Y2CrPt3Si4 (P-4m2), neutral vacant Pt site (Va_{Pt}) (5-fold site), 30-atom simulation cell by DFT (PBEsol) → density of electronic states g(E) within roughly 0.4 eV on either side of the Fermi level 0.423 states/eV per atom, spin polarization near E_F -2.12 %, net magnetic moment of the simulation cell (spin only) 6.259 Bohr magnetons, max. atomic spin moment m_s 2.113 Bohr magnetons
BaSbAs2 (C2/m) by r2SCAN+SOC → density of electronic states g(E) within roughly 0.4 eV on either side of the Fermi level 0.092 states/eV per atom
delafossite ScCuO2 (R-3m), (11-20) facet, slab thickness = 8.0 Å by DFT (PBEsol) → E_vac − E_VBM 4.2 eV
Mg2ScPd (F-43m), (110) facet, slab thickness = 9.4 Å by HSE06 hybrid DFT → work function Φ 3.5 eV
WCo5Pt6 (Cmmm) by r2SCAN meta-GGA → unit-cell parameter a 3.800 Å, b-axis length 11.42 Å, lattice parameter c 7.586 Å, mass density 16.64 g/cm3, mean nearest-neighbour (NN) spacing 2.670 Å, minimum nearest-neighbour distance 2.659 Å
KLiTlSb (R3m), (11-20) facet, slab thickness = 4.7 Å by DFT (PBEsol) → surface energy 0.3 J/m²
Ti2TaAlC2 (P-3m1) by DFT (PBEsol) → density of electronic states g(E) within roughly 0.4 eV on either side of the Fermi level 0.338 states/eV per atom, isotropic shear modulus μ (Hill approximation) 141.5 GPa, Hill-averaged Young's modulus 339.1 GPa, c11 381.9 GPa, c12 86.52 GPa, c13 104.8 GPa
HgMg3Te4 (Pmm2) by DFT (PBEsol) → E_form -0.6 eV/atom
In3AlSb3As (Pm) by r2SCAN meta-GGA → mean separation ⟨d⟩ between antimony and its 4 closest neighbors 2.783 Å, mean separation ⟨d⟩ between arsenic and its 4 closest neighbors 2.660 Å
Hf3NbMn8 (R3m), neutral vacant Mn site (Va_{Mn}) (site 3 of 4), 36-atom simulation cell by r2SCAN meta-GGA (remark: doubtful) → density of electronic states g(E) within roughly 0.4 eV on either side of the Fermi level 0.907 states/eV per atom, spin polarization near E_F 8.63 %, net magnetic moment of the simulation cell (spin only) 30.16 Bohr magnetons, max. atomic spin moment m_s 2.780 Bohr magnetons
Ga3Al5P4As4 (R3m), neutral Al on the Ga site (Al_{Ga}) (next to 1 As and 3 P), 48-atom simulation cell by mTASK → calculated largest energy gap near the Fermi level 2.101 eV, calculated ε(lowest unoccupied) − ε(highest occupied) 2.101 eV
Zr3C2Sn (P6_3/mmc), neutral vacant Zr site (Va_{Zr}) (3-fold site), 36-atom simulation cell by r2SCAN meta-GGA → avg. 1NN radial relaxation around the defect (+ outward, − inward) 0.168 Å, maximum host-atom displacement 0.171 Å